Computed values

CNH2* dissociation into NH2* and C* on the Al-terminated Ni2Al3(10-11) surface
functional: rev-vdW-DF2
C–N distance in the transition state, breaking bond: 2.12 Å
magnitude of the imaginary frequency at the transition state in the rigid-slab approximation: 345 1/cm
net atomic Bader charges summed over the adsorbate in the transition state: -2.78 e
ZPE difference between transition state and initial state: -0.09 eV

bond scission of adsorbed CH3CCH2N(CH3)CH3 that gives N(CH3)2* and CH3CCH2* on the Al-terminated (100) surface of NiAl
functional: rev-vdW-DF2
C–N distance in the transition state, breaking bond: 2.50 Å
magnitude of the imaginary frequency at the transition state in the rigid-slab approximation: 159 1/cm
net atomic Bader charges summed over the adsorbate in the transition state: -1.73 e
ZPE difference between transition state and initial state: -0.16 eV